DFT results

Within PBEsol, orthorhombic tridymite (silicon dioxide) (C222_1, no. 20) (+4.5% uniaxial strain along [010]) is found to have a maximum first-shell Si–neighbour separation r_max of 1.622 angstrom and a ⟨ε⊥⟩ of -0.881 %.
Within PBEsol, ordered Si0.5Ge0.25Sn0.25 (Cm, no. 8) (+1% uniaxial strain along [100]) is found to have a maximum first-shell Si–neighbour separation r_max of 2.600 angstrom and a ⟨ε⊥⟩ of -0.295 %.
NbMoGe2Si2 (F222) was studied in r²SCAN, where its maximum first-shell Si–neighbour separation r_max equals 3.284 angstrom.
Pb3Si5 (Pmm2, no. 25) (+1% biaxial strain in the (001) plane) was studied in r²SCAN, where its maximum first-shell Si–neighbour separation r_max equals 2.673 angstrom and its strain along the (001) plane normal equals -1.024 %.
CrB-type yttrium monosilicide (-2.4% biaxial strain in the (100) plane) was studied in PBE, where its maximum first-shell Si–neighbour separation r_max equals 2.454 angstrom and its strain along the (100) plane normal equals 1.594 %.
Within PBE, Lu2Si2O7 (C2/m) (+2% biaxial strain in the (001) plane) is found to have a maximum first-shell Si–neighbour separation r_max of 1.652 angstrom and a strain along the (001) plane normal of -2.119 %.
Within PBE, Co4HfZrSi4 (C2/m, no. 12) (+1.5% uniaxial strain along [001]) is found to have a maximum first-shell Si–neighbour separation r_max of 2.341 angstrom and a ⟨ε⊥⟩ of -0.412 %.
Ge3Si3N8 (Pm) (-1.2% biaxial strain in the (100) plane) was studied in PBE, where its maximum first-shell Si–neighbour separation r_max equals 1.771 angstrom and its strain along the (100) plane normal equals 0.981 %.
Within PBE, Sn3SiO8 (Pmmm) (-2% biaxial strain in the (010) plane) is found to have a maximum first-shell Si–neighbour separation r_max of 1.911 angstrom and a strain along the (010) plane normal of 0.854 %.
Within LDA, C54 TiSi2 (Fddd) is found to have a maximum first-shell Si–neighbour separation r_max of 2.748 angstrom.
Si2GeO6 (C222) (-2% uniaxial strain along [100]) was studied in PBEsol, where its maximum first-shell Si–neighbour separation r_max equals 1.620 angstrom and its ⟨ε⊥⟩ equals 0.702 %.
Al8C3Si3 (Cm, no. 8) (+2% biaxial strain in the (001) plane) was studied in PBEsol, where its maximum first-shell Si–neighbour separation r_max equals 2.810 angstrom and its strain along the (001) plane normal equals -2.269 %.
ZrNbTa2Si4 (Pmmm, no. 47) was studied in PBEsol, where its maximum first-shell Si–neighbour separation r_max equals 3.033 angstrom.
Within PBEsol, Ge3SiO8 (P2) (-1.5% biaxial strain in the (100) plane) is found to have a maximum first-shell Si–neighbour separation r_max of 1.837 angstrom and a strain along the (100) plane normal of 1.257 %.
Within PBEsol, SnSi3CGe3 (Cm, no. 8) (+1.5% biaxial strain in the (010) plane) is found to have a maximum first-shell Si–neighbour separation r_max of 2.628 angstrom and a strain along the (010) plane normal of -1.217 %.
Within PBEsol, γ-C2S (Pnma, no. 62) (+2.4% biaxial strain in the (010) plane) is found to have a maximum first-shell Si–neighbour separation r_max of 1.672 angstrom and a strain along the (010) plane normal of -1.968 %.
GeSnSi4N8 (P1) (-1.2% uniaxial strain along [100]) was studied in PBEsol, where its maximum first-shell Si–neighbour separation r_max equals 1.812 angstrom and its ⟨ε⊥⟩ equals 0.252 %.
Within PBEsol, ordered Ge0.5Si0.5P (Cm, no. 8) (+3% biaxial strain in the (010) plane) is found to have a maximum first-shell Si–neighbour separation r_max of 2.456 angstrom and a strain along the (010) plane normal of -0.902 %.
Within LDA, TaTiSi2 (Cmmm) (+1.6% biaxial strain in the (010) plane) is found to have a maximum first-shell Si–neighbour separation r_max of 2.930 angstrom and a strain along the (010) plane normal of -1.406 %.
Within r²SCAN, ordered Si2.5Ge0.5C2 (Imm2, no. 44) (-1% uniaxial strain along [010]) is found to have a maximum first-shell Si–neighbour separation r_max of 1.933 angstrom and a ⟨ε⊥⟩ of 0.227 %.
Within r²SCAN, Hf2ZrTiSi4 (Pm, no. 6) (+1.6% biaxial strain in the (010) plane) is found to have a maximum first-shell Si–neighbour separation r_max of 2.958 angstrom and a strain along the (010) plane normal of -1.193 %.
open-framework silicon (Si24) (-1.2% uniaxial strain along [010]) was studied in PBE, where its maximum first-shell Si–neighbour separation r_max equals 2.390 angstrom and its ⟨ε⊥⟩ equals 0.260 %.
TiPdSi2 (Pmn2_1, no. 31) (-1% uniaxial strain along [001]) was studied in PBEsol, where its maximum first-shell Si–neighbour separation r_max equals 3.231 angstrom and its ⟨ε⊥⟩ equals 0.325 %.
TiNiGeSi (Pm, no. 6) (+1% uniaxial strain along [100]) was studied in PBEsol, where its maximum first-shell Si–neighbour separation r_max equals 2.881 angstrom and its ⟨ε⊥⟩ equals -0.378 %.
TiTaSiGe (Pmmn) (-1.2% biaxial strain in the (100) plane) was studied in r²SCAN, where its maximum first-shell Si–neighbour separation r_max equals 2.934 angstrom and its strain along the (100) plane normal equals 1.113 %.
ordered Zr0.5Ti0.5Si2 (Amm2, no. 38) (+2% biaxial strain in the (001) plane) was studied in PBEsol, where its maximum first-shell Si–neighbour separation r_max equals 3.070 angstrom and its strain along the (001) plane normal equals -1.455 %.
TiPtSi2 (Pmmm, no. 47) (-3.6% uniaxial strain along [010]) was studied in PBEsol, where its maximum first-shell Si–neighbour separation r_max equals 2.844 angstrom and its ⟨ε⊥⟩ equals 1.990 %.
TiHf2NbSi4 (Pmmm, no. 47) (-0.8% biaxial strain in the (100) plane) was studied in PBEsol, where its maximum first-shell Si–neighbour separation r_max equals 2.990 angstrom and its strain along the (100) plane normal equals 0.745 %.
beta-YDS (C2/m, no. 12) (+3% biaxial strain in the (001) plane) was studied in PBEsol, where its maximum first-shell Si–neighbour separation r_max equals 1.654 angstrom and its strain along the (001) plane normal equals -3.476 %.
Within PBEsol, CrB-type calcium monosilicide (at 4 GPa) is found to have a maximum first-shell Si–neighbour separation r_max of 2.396 angstrom and a change in cell volume of -6.032 %.
Within PBEsol, HfPtSi (Pnma, no. 62) is found to have a maximum first-shell Si–neighbour separation r_max of 2.819 angstrom.
Within LDA, SnSi2O6 (C2) (-2% uniaxial strain along [100]) is found to have a maximum first-shell Si–neighbour separation r_max of 1.632 angstrom and a ⟨ε⊥⟩ of 0.580 %.